- Mo₁₂PtSi₃ (Pmmm), neutral V(Mo) defect (site 5 of 5), 32-atom cell, from the pure elements: PBEsol ΔE_f 2.77 eV